HISS run on FeV2O4 in Fd-3m, Au substituting for Fe, 1 in 4 finished: net spin magnetic moment per cell = 3 μ_B, maximum local spin moment = 4.044 μ_B